First-principles data

formula; theory; remark; harmonic Gibbs free energy of adsorption at 10 Pa and 200 °C [eV]; harmonic Gibbs free energy of adsorption at 10 Pa and 300 °C [eV]; harmonic Gibbs free energy of adsorption at 10 Pa and 400 °C [eV]
AlH2Cp adsorbed on Al-terminated NiAl(100); r²SCAN+rVV10//rev-vdW-DF2; "the same calculation in rev-vdW-DF2 missed its lab check on binding energies; an adsorbate's ring lies on the surface, and has nearly left its metal"; -2.24; -1.91; -1.59
H2/Rh(100); optB88-vdW//rev-vdW-DF2; "the same calculation in rev-vdW-DF2 missed its lab check on binding energies; some starts fell apart, so it may be short-lived"; 0.60; 0.73; 0.85
Al(CH3)2Cp adsorbed on Al/Ru-terminated RuAl(110); r²SCAN+rVV10//rev-vdW-DF2; "the same calculation in rev-vdW-DF2 missed its lab check on binding energies; an adsorbate's ring lies on the surface, and has nearly left its metal; some starts fell apart, so it may be short-lived; the slab's lower magnetic state isn't used"; -1.87; -1.53; -1.20
CH3NHCCH adsorbate on Al/Cu-terminated θ-phase CuAl2(101); optB88-vdW//rev-vdW-DF2; the same calculation in rev-vdW-DF2 missed its lab check on binding energies; -1.24; -0.95; -0.66
SiHF3 adsorbed on Pt(111); rev-vdW-DF2; "this method missed its lab check on binding energies; some starts fell apart, so it may be short-lived"; 0.88; 1.09; 1.30
Al(CH3)Cl2 on the Al-terminated (110) surface of D0₂₃ ZrAl3; optB88-vdW//rev-vdW-DF2; the same calculation in rev-vdW-DF2 missed its lab check on binding energies; -0.61; -0.35; -0.09
cyclo[CH(SiI3)CHCHCHCH] adsorbed on a Mo/Si-terminated tetragonal MoSi2(110) slab; optB88-vdW//rev-vdW-DF2; "the same calculation in rev-vdW-DF2 missed its lab check on binding energies; some starts fell apart, so it may be short-lived"; -1.57; -1.28; -0.99